Computed values

non-crystalline 40.9Ta<sub>2</sub>O<sub>5</sub>-54TiO<sub>2</sub>-5.1Sc<sub>2</sub>O<sub>3</sub> (mol%) by r2SCAN+rVV10 (remark: a learned potential made the glass; this method failed its lab check; its conductivities tend to be low) => 600 K thermal conductivity by the Allen-Feldman (AF) method 0.940 W m⁻¹ K⁻¹